Simulation summary

Q: What does HSE06 on r²SCAN geometries give for an O atom (bonded to 1 In, 1 Ga and 1 Zn; 2.23 Å from the defect) at an O vacancy holding one H (charge -1; as H on metal; the missing O was bonded to 1 In, 1 Ga and 1 Zn; nearest metals Ga at 1.4 Å, In at 1.7 Å, Zn at 2.2 Å, Zn at 3.3 Å and In at 3.5 Å) in InGaZnO4 in the amorphous phase (remark: such values missed their lab check; a learned potential made the glass; metals trap two of the electrons, and in HSE06 such forms are almost never as stable as charge +1)?
A: The ¹⁷O C_Q is 5.72 MHz.

Q: What does scalar-relativistic r²SCAN give for an isolated neutral Mo–Xe atom pair (energetically most favorable electronic state identified)?
A: The highest occupied orbital eigenvalue εH at 1.4 Å is -4.31 eV, the highest occupied orbital eigenvalue εH at 1.5 Å is -4.62 eV, the highest occupied orbital eigenvalue εH at 1.6 Å is -4.37 eV, the highest occupied orbital eigenvalue εH at 1.8 Å is -3.83 eV, the highest occupied orbital eigenvalue εH at 2 Å is -3.44 eV and the highest occupied orbital eigenvalue εH at 2.2 Å is -3.02 eV.

Task: estimate the r²SCAN ΔSCF result for an O atom (neighbours In at 2.15 Å (which has 5 O), In at 2.21 Å (6 O), In at 2.26 Å (6 O), In at 2.45 Å (5 O)) in indium zinc oxide (amorphous, 1 In per 1 Zn) (undefected host, quenched structure no. 2) (remark: not checked against measurements; a learned potential made the glass).
Answer: O 1s binding energy relative to the average for oxygen in the defect-free film -0.19 eV

Q: What does B3LYP-D4/C-PCM give for the second transition state in the aqueous cleavage of the Si-N bond of Si(NHSiH3)3-NH2 (a cluster model of silicon nitride) by water (helped by H2SO4) (3 further explicit waters, etchant at 1 mol/L, its parts already together, associative path; at this point: H transfer)?
A: The Si–N distance to the leaving group is 1.978 Å and the abs(ν_imag) is 813 1/cm.

Q: What does ωB97M-V//r²SCAN+rVV10 give for CoCp(CO)2 adsorbed on β-Si3N4(0001) with 6.0 OH and 6.0 NH per nm² (undissociated, 0.67 molecules/nm²) (remark: not checked against measurements; the surface is metastable, as it has a lower form)?
A: The E_ads (negative for stable adsorption) is -0.69 eV.

Q: What does LAK on r²SCAN geometries give for an In atom (bonded to 5 O; to 6 O without the defect; 2.69 Å from the defect) at an O vacancy (charge +2; the missing O was bonded to 1 In and 2 Ga; nearest metals Ga at 2.6 Å, In at 2.7 Å, Ga at 2.8 Å, Zn at 3.3 Å and Ga at 3.3 Å) in amorphous phase of In-Ga-Zn-O with 2:1:2 cation stoichiometry (remark: such values missed their lab check, which had only other elements; a learned potential made the glass; the sign means little, as η is near 1)?
A: The ¹¹⁵In quadrupole coupling C_Q (eQV_zz/h) is 285 MHz.

Task: estimate the RPBE result for a S monomer on Ru(0001) (remark: the same calculation in r2SCAN+rVV10 missed its lab check on barriers).
Answer: adatom migration barrier for hopping in the most favourable direction 0.464 eV

Q: What does ωB97M-V//ωB97X-D3(BJ) give for the electron-attachment-induced fragmentation of vapor-phase RuF2(CO)4 into RuF(CO)4⁻ and neutral F (remark: not checked against measurements; far from the other functionals)?
A: The minimum energy thermochemically required for the reaction at 0 K is 1.50 eV.

Q: What does RPBE give for a single Ir adatom at an A step (with a square microfacet) of Rh(111) (remark: the same calculation in r2SCAN+rVV10 missed its lab check on barriers; the adatom is metastable, as it's lower once it enters or rearranges the surface)?
A: The terrace hopping barrier, upper terrace is 0.235 eV, the hop barrier for an adatom attached at the step's foot, moving along the step is 0.848 eV, the step-edge crossing barrier for a downward hop, referenced to the adatom at the upper edge is 0.615 eV, the Ehrlich–Schwöbel barrier via hopping (saddle-point energy at the step minus that on the terrace) is 0.303 eV, the downhill exchange barrier at the step, from the upper edge is 0.190 eV and the ESB for descent by exchange (descent transition state relative to terrace transition state) is -0.122 eV.

Task: estimate the HISS result for V_O near the a-ZrO2/a-Al2O3 interface (a-ZrO2 side, 5.6 Å from interface 2, site with 3 Zr nearest neighbors) (remark: one site in one model; a nearby site is lower; a lower state of another sort isn't counted; the defect moves or rebonds away from this site; includes a wider rearrangement of the stack; not converged with the cell's size; a lower structure may be missing; the same calculation in HSE06 missed its lab check).
Answer: thermodynamic transition level ε(+2/+1) relative to the valence band maximum of amorphous ZrO2 3.57 eV

Q: What does rev-vdW-DF2 give for the band of the C-C stretch of CH bonded to two C and Ru (mixed with the skeletal bend at Ru bonded to five C and two O; the lower in wavenumber of 2 such; one mode per cell) at the reacting site after the step O-H* + RuCp2 → O-Ru(C5H5)* + CpH on α-cristobalite SiO2(101) with 4.9 single silanols per nm² (1.6 nm² cell) (remark: not checked against measurements; the product may have lower forms)?
A: The per-cell infrared absorption intensity for light polarized normal to the surface is 5.0 km/mol.

Task: estimate the DFT (r2SCAN) result for N on Si's site in diamond cubic Si [Fd-3m] (charge 0, C3v symmetry, local vibrational mode: the only one, 2-fold degenerate).
Answer: kinetic energy distribution (KED) fraction for the N atom in the defect 0.78, higher of the kinetic energy distribution (KED) fractions for the 2 silicon atoms 1.84 Å from the defect's nitrogen 0.07, squared amplitude of the normalised mass-weighted eigenvector on a Si atom 1.84 Å from the defect N, smaller of 2 such values 0.07 and kinetic energy fraction of the mode localized on a Si neighbor at 1.85 Å from the defect N 0.07

Q: What does r²SCAN-D4//PBE0-D3(BJ) give for the gas-phase reaction InH2(NMe2) → InH3 + MeN=CH2 (remark: not checked against measurements)?
A: The Δ‡H at 298 K (one step) is 128.4 kJ mol⁻¹.

Q: What does ωB97X-D3(BJ) give for gaseous Nb(OMe)3⁺ (doublet, cation of: trimethoxoniobium)?
A: The Nb–O distance (center to ligand) is 1.817 Å and the θ_O-Nb-O is 120 deg.

Q: What does HISS give for the N_O defect in a-In-Ga-O (In/Ga = 3/1) (on a threefold-coordinated O site with Ga (1.93, 1.93 Å) and In (2.13 Å) neighbors in the pristine host) (remark: a learned potential made the glass; not checked against measurements, and a related check on crystals missed; a single hole may be bound too weakly; one site in one model)?
A: The donor ionization energy (+/0) is 0.77 eV, the (0/-) acceptor level below the conduction band is 0.84 eV, the (+/0) donor level above the valence band is 2.46 eV and the acceptor ionization energy (0/-) is 2.38 eV.

Task: estimate the r²SCAN-D4//ωB97X-D3(BJ) result for the gas-phase dissociative ionization e⁻ + GaMe(PH3) → Ga(PH3) + CH3⁺ + 2 e⁻ (remark: not checked against measurements).
Answer: minimum energy thermochemically required for the reaction at 0 K 12.42 eV

Task: estimate the r²SCAN+rVV10 result for bis(ethylcyclopentadienyl)ruthenium adsorbed on a full inhibitor layer of acetylacetone (enol) (bound by Hacac + OH* → C5H7O2* + H2O; 3.3 per nm²) on a-HfO2 with a surface OH coverage of 6.7 per nm² (surface cell area 1.19 nm²) (remark: crowded by its periodic images; one patch of a glass that a learned potential made).
Answer: closest H···H contact between the adsorbed molecule and the inhibitor layer 2.25 Å, precursor Ru height relative to the top of the undisturbed layer (highest heavy atom) 2.2 Å and net Bader charge of the adsorbed molecule 0.00 e

Task: estimate the r²SCAN+rVV10//rev-vdW-DF2 result for the reaction Ti(N(CH3)2)3(Cp)* → Ti(CH3NCH2)(N(CH3)2)2(Cp)* + H* on Al-terminated γ-TiAl(110) (remark: this method puts whole depositions too far uphill; the slab's lower magnetic state isn't used).
Answer: reaction energy E_rxn, non-interacting separate adsorbates -0.21 eV

Task: estimate the r²SCAN on r²SCAN+rVV10 geometries result for the reaction Si-C + H2O → Si-OH + H-C of one molecule with one Si-C bond in hydrogenated amorphous silicon carbon nitride (SiCN:H) with 21 at.% H (model composition Si46N32C26H28) (at a representative 2.08 Å Si–C bond, attacked Si coordinated by 1 H, 1 N and 2 C, leaving C by 1 H and 3 Si at 93°, 120° and 138° to the bond) (remark: the same calculation in r2SCAN+rVV10 missed its lab check on reaction energies; the glass is a bond-switching model; other bonds change too; this glass's gap and easiest reactions may be those of defects).
Answer: energy change on reaction, starting from the free gas and the gas-free glass (negative when favoured) -0.96 eV

Task: estimate the HSE06 on r²SCAN geometries result for an O atom (bonded to 1 In and 2 Zn; 2.69 Å from the defect) at an O vacancy (charge +2; the missing O was bonded to 2 In and 2 Zn; nearest metals In at 2.2 Å, Zn at 2.3 Å, Zn at 2.4 Å, In at 2.5 Å and In at 3.4 Å) in amorphous phase of In-Ga-Zn-O with 4:2:3 cation stoichiometry (remark: such values missed their lab check; a learned potential made the glass).
Answer: ¹⁷O C_Q 3.65 MHz

Task: estimate the transition-state theory on optB88-vdW//r²SCAN+rVV10 (no better than guessing on published processes) result for the initial uptake of MoOF4 after the inhibitor butanethiol (100 Pa; a layer with a one-molecule gap in each cell wherever it stays) on bare TiN(100) versus amorphous SiO2 with 4.1 OH per nm² (precursor at 10 Pa) (remark: r2SCAN+rVV10 missed its lab check on sticking probabilities; first steps on ideal surfaces, not a film's selectivity; one patch of a glass that a learned potential made; the limits are for a further step that takes 1 s or no time; the slab has a lower form; this approach missed its lab check on selectivity; uptake on TiN(100) is rough).
Answer: lower limit of lg(r_TiN(100)/r_SiO2) at 400 °C -3.3, lower limit of lg(r_TiN(100)/r_SiO2) at 550 °C -5.2, upper end of the estimated range of log10 of the TiN(100)-to-SiO2 uptake rate ratio at 400 °C 0.8 and upper end of the estimated range of log10 of the TiN(100)-to-SiO2 uptake rate ratio at 550 °C 1.2

Task: estimate the ωB97M-V//ωB97X-D3(BJ) result for SH⁻ loss from MoF5(SH)⁻ to form MoF5 in the gas phase (remark: not checked against measurements; far from the other functionals).
Answer: ΔE_diss(0 K) 3.07 eV

Q: What does RPBE + dilute-defect thermodynamics with r²SCAN vibrations give for Al vacancy in Zr4Al3 [P6/mmm] (remark: the same calculation in r2SCAN missed its lab check on diffusion in compounds)?
A: The lg cd at thermal equilibrium, 400 °C, stoichiometric material, cd per lattice site is -14.1, the log10 of the equilibrium defect concentration per lattice site at 400 °C with 0.2 at.% excess Al is -18.0 and the log10 of the equilibrium defect concentration per lattice site at 400 °C with 0.2 at.% excess Zr is -10.1.

Task: estimate the r²SCAN (VASP) result for In on B's site at the coherent twin boundary on (111) in BAs [F-43m] (a rotation twin, charge 0).
Answer: Bader charge on In at the site closest to the fault plane 0.6 e, closest indium–arsenic contact at the position nearest the plane of the fault 2.417 Å, distance of the In atom from its nominal position when occupying the site nearest the fault plane 0.03 Å, Bader charge of In far from the fault 0.6 e, d_min(In–As) far from the fault 2.414 Å and In off-site displacement (far from the fault plane) 0.01 Å